Computed values

tetragonal indium monosulfide (I4/mmm, tetragonal), thallium in an interstitial position
functional: a hydrogen-like model (on r2SCAN's band mass)
remark: a hydrogen-like estimate
donor level below the CBM (DD-RSH-CAM): 0.00 eV

orthorhombic Na2BaSi4 (Ima2, orthorhombic)
functional: HSE
total magnetic moment per atom: 0.00 Bohr magnetons per atom

hexagonal CaNi2Zn3 (P6/mmm, hexagonal)
functional: r2SCAN+rVV10
elongation of the equilibrium crystal habit: 1.09
flatness of the crystal's equilibrium form: 1
surface area fraction of the dominant form on the equilibrium crystal shape: 31 %
⟨γ⟩_Wulff: 1.55 J/m^2
5 nm particle formation energy: -0.119 eV/atom
particle sphericity from the Wulff construction: 0.97

orthorhombic ScCrGe2 (Pbam, orthorhombic)
functional: r2SCAN+rVV10
total magnetic moment per atom: 0.00 Bohr magnetons per atom

monoclinic Pr7ScNb8O32 (C2, monoclinic)
functional: r²SCAN
mean atomic volume: 13.3 A^3/atom

312 MAX phase Ti3SnC2
functional: r²SCAN
ρ: 5.97 g/cm^3
energy relative to the most stable decomposition products: -16 meV per atom
cohesive energy of the solid: 6.32 eV/atom
DOS(EF): 0.33 per eV per atom
experiment: density 5.95 g/cm³ (theoretical density from lattice parameters)

sulvanite-type copper tantalum selenide (100) surface (P-43m, cubic)
functional: the study of adsorption in HSE06 (starting from r2SCAN+rVV10's structures)
ΔE_H* (HSE06): 0.91 eV

tetragonal Mn12Ge4N3 (P4/m, tetragonal)
functional: r²SCAN
ΔHf: -0.34 eV/atom

tetragonal Pd2Au5Zn (P4mm, tetragonal)
functional: r²SCAN
calculated energy gap: 0.00 eV

tetragonal Tl24PbZn7Cl40 (I-4m2, tetragonal)
functional: HSEsol
total magnetic moment per atom: 0.00 Bohr magnetons per atom

cubic V3Cr3C (331) surface (Fd-3m, cubic), NM calculation
functional: r²SCAN
surface energy per unit area: 3.32 J/m^2

orthorhombic Sm2Ni2Hg (Cmmm, orthorhombic)
functional: r²SCAN
remark: 4f levels left out
calculated energy gap: 0.00 eV

Zn3MnS4 (P3m1)
functional: r2SCAN+rVV10
ρ: 3.98 g/cm^3
energy relative to the most stable decomposition products: 11 meV per atom
cohesive energy of the solid: 3.60 eV/atom

tetragonal LiAlTiO4 (P4_322, tetragonal), neutral oxygen monovacancy
functional: r²SCAN
ΔM_tot per vacancy: 2 μB

trigonal HfAl4C4 (P-3m1, trigonal)
functional: r²SCAN
B0: 188 GPa

tetragonal PbTiO4 (I4_1md, tetragonal), carriers: electrons
functional: HSE06 with spin-orbit coupling where it matters, at 300 K
conduction-band DOS effective mass from HSE06: 0.40 m_e

CsGaS2-mC16
functional: the study of doping limits (r2SCAN, against HSE06's band edges)
p-type dopability limit above the valence band edge: 0.04 eV

tetragonal NaNdTiO4 (001) surface (P4/nmm, tetragonal)
functional: the study of adsorption in HSE06+D4 (starting from r2SCAN's structures)
E_ads of OH (HSE06+D4): 2.32 eV

hexagonal Zr4Re3 (10-12) surface (P6/mmm, hexagonal)
functional: r²SCAN
vacuum work function: 3.91 eV

tetragonal TaVO4 (I4_1md, tetragonal)
functional: r²SCAN
ΔHf: -2.94 eV/atom

orthorhombic Ti4ZnN2 (Cmcm, orthorhombic)
functional: r²SCAN
elongation of the equilibrium crystal habit: 1.08
flatness of the crystal's equilibrium form: 1.067
surface area fraction of the dominant form on the equilibrium crystal shape: 48 %
⟨γ⟩_Wulff: 2.12 J/m^2
5 nm particle formation energy: -1.068 eV/atom
particle sphericity from the Wulff construction: 0.91

CrFe4 (Fmmm), (115) surface
functional: r²SCAN
vacuum work function: 4.76 eV

AgCuZnGeTe4 (I-4), (110) surface
functional: the study of adsorption in HSE06+D4 (starting from r2SCAN's structures)
remark: at this coverage
ΔE_ads of H (HSE06-D4): 0.38 eV

monoclinic CoNbO4 (C2/m, monoclinic), element: Nb
functional: r²SCAN
mean screening shift of the Nb 3d5/2 core level: 1.52 eV

tetragonal SrRhSn4 (I4/mcm, tetragonal)
functional: r2SCAN+rVV10
shear elastic modulus: 29 GPa
Young's modulus E: 74 GPa

triclinic Bi4O7 (P-1, triclinic)
functional: HSE
minimum vertical separation between the two lowest conduction bands near the CBM (HSE06, up to 5 eV): 1.01 eV

orthorhombic YVB4 (Pbam, orthorhombic)
functional: r²SCAN
shear elastic modulus: 204 GPa
Young's modulus E: 464 GPa

monoclinic PtC8S4F12 (P2_1/c, monoclinic)
functional: r2SCAN+D4
shear elastic modulus: 5 GPa
Young's modulus E: 12 GPa

Ta4V9 (R-3m), (01-12) surface
functional: r²SCAN
vacuum work function: 3.86 eV

monoclinic Sr8Mn2FeN8 (C2/m, monoclinic)
functional: r²SCAN
ΔHf: -0.85 eV/atom

cubic Y4IrGa12 (Im-3m, cubic)
functional: r²SCAN
total magnetic moment per atom: 0.00 Bohr magnetons per atom

orthorhombic Sc5As2S (Pnma, orthorhombic)
functional: r2SCAN+rVV10
B0: 98 GPa